r²SCAN+SOC gives La<sub>4</sub>SnSe<sub>3</sub> (I4/mmm) a calculated band-gap energy of 0.0 eV.

r²SCAN+D3(BJ)-ATM predicts that CdZn3W4O16 (P2) (+2% biaxial strain in the (100) plane) has a ⟨ε<sub>∞</sub>⟩ of 4.719 and a long-wavelength refractive index n<sub>∞</sub> averaged over polarisation directions of 2.172.

DFT (PBEsol) predicts that TaNbCN (R3m) has a calculated band-gap energy of 0.0 eV.

PBEsol+D3(BJ) predicts that Ga4TeS3H4 (P1) (remark: doubtful: it relaxed to a cell whose proportions differ from the given one's by over 8%) has a conduction-band effective mass of 0.41 m_0.

DFT (PBEsol) gives Si<sub>5</sub>C<sub>3</sub> (R3m) (remark: without LO-TO splitting) a highest-frequency Γ mode without LO–TO splitting of 857 1/cm.

HSE06 hybrid DFT predicts that AgCuIn<sub>2</sub>SeS<sub>3</sub> (P1) has a mean atomic volume of 24 Å3/atom.

DFT (PBEsol) gives orthorhombic BeSiN2 (Pna21) (+1.6% biaxial strain in the (001) plane, other dimensions held) a strain energy of 7.770 meV per atom and an average in-plane normal stress (+ tensile, − compressive) of 9.001 GPa.

HSE06+BSE predicts that ordered Hf<sub>0.5</sub>Ti<sub>0.5</sub>O<sub>2</sub> (P2<sub>1</sub>/m) has a binding energy of the first direct exciton of 1.188 eV, an E<sub>X</sub> (lowest bright state) of 4.123 eV and a refractive index n at 589 nm with electron-hole interaction of 1.978. Experimentally, Hf0.5Ti0.5O2 (orthorhombic, Pbcn) has a refractive index of 2.2 (film, at 550 nm, annealed, XPS Hf:Ti 0.38:0.62).